Simulation summary

PBEsol run on monoclinic Mg₂Ge₂SeS₂Te₃ in Cm (remark: doubtful: the cell and its end members may not have kept one structure) finished: energy of mixing from Mg2Ge2Se3Te3 and Mg2Ge2S3Te3 in the Cm structure = 29.83 meV/atom